Al(hfac)Cl adsorbed on Al/Cu-terminated η2-CuAl(001) (axes b < c < a), hfac: hexafluoroacetylacetonate | rev-vdW-DF2 | shortest bond from adsorbate Al to surface Cu: 2.35 Å | shortest bond from adsorbate Al to surface Al: 2.88 Å | shortest bond from adsorbate O to surface Al: 1.91 Å | shortest bond from adsorbate C to surface Al: 2.16 Å | Al-Cl bond length within the adsorbate: 2.11 Å | longest Al-O bond length within the adsorbate: 1.88 Å